XeF2 adsorbed on the clean, buckled-dimer Si(100)-p(2×2) surface (coverage 0.85 per nm², reacted: split into Xe (unbound) and 2 × F (on Si), 2 Xe-F bonds opened) was studied in HSE06-D3//r²SCAN+rVV10 (remark: the same calculation in r2SCAN+rVV10 missed its lab check), where its reaction energy for chemisorption from the gas, with reaction at the surface (negative = exothermic) equals -8.51 eV.